{"compound": "YCrPt6", "space_group": "P4/mmm", "system": "neutral Pt vacancy defect (next to 8 Pt and 4 Y), relative to the pure elements, supercell of 32 atoms", "method": "PBEsol", "E_f [eV]": 1.31}